SevenNet-0+D3(BJ) (machine-learned potential) run on Li6PO5I in F-43m finished: v_L (polycrystal) = 5.760 km/s, aggregate shear-wave velocity V_S = 3.162 km/s, Debye temperature from elastic constants = 466.3 K
N12 run on TiZrV2Si2 in I4mm finished: E_form = -0.9 eV per atom
PBEsol run on ZrTiTa2Si2 in P4mm finished: near-Fermi-level density of states (DOS, window half-width ≈ 0.2 eV) = 0.471 states/eV per atom
r²SCAN run on MgZn5S2Se4 in Cm, uniaxial strain ∥ [001]: -1.5% finished: lowest Γ-point phonon frequency excluding acoustic modes (imaginary reported as negative) = 49.46 cm-1, average electronic part of the relative permittivity = 5.650, orientationally averaged refractive index in the long-wavelength limit = 2.377
MACE-MPA-0 (machine-learned potential) run on Zn2SnSe4 in I-4 finished: E_form = -0.5 eV per atom
r2SCAN+D3(BJ)-ATM run on AsGa3N4 in R3m finished: E_form = -0.2 eV per atom
HSE06+D3(BJ) run on Ge2STe3 in Cm, (001)-plane biaxial strain: -0.8% finished: mean atomic volume = 30 A^3/atom
SevenNet-0+D3(BJ) (machine-learned potential) run on BiTeF in P3m1, uniaxial strain ∥ [11-20]: +1.6% (remark: doubtful: it relaxed to a cell whose proportions differ from the given one's by over 8%; without LO-TO splitting) finished: top zone-centre optical mode = 171 cm-1